Computed values

[r2SCAN+rVV10] ZrSiO4 (amorphous), reaction Zr-O + H2O → Zr-OH + H-O of one molecule with one Zr-O bond, at the barrier top, for one 2.09 Å bond chosen for a low TS, joining the attacked Zr (5 O neighbours) and the leaving O (3 Zr neighbours, at 98° and 149° to the bond) (remark: a learned potential made the glass; other bonds change too; the attacked bond doesn't fully break): net Bader charge of the zirconium atom under attack = 2.65 e, partial charge (Bader) on the leaving O = -1.33 e, Bader charge on the O atom of the molecule = -1.33 e, Bader charge q(H) of the transferred atom = 0.62 e
[r2SCAN+rVV10] Zr2Al2O7 (amorphous), reaction Zr-O + HF → Zr-F + H-O of one molecule with one Zr-O bond, at one 2.12 Å bond picked for a low transition state, with the attacked Zr bonded to 6 O, and the leaving O to 2 Al and 1 Zr at angles of 108° and 130° to the bond, in the product (remark: a learned potential made the glass; other bonds change too; the molecule falls apart with no barrier; the attacked bond doesn't fully break): net Bader charge of the zirconium atom under attack = 2.67 e, partial charge (Bader) on the leaving O = -1.48 e, Bader charge on the F atom of the molecule = -0.82 e, Bader charge q(H) of the transferred atom = 0.65 e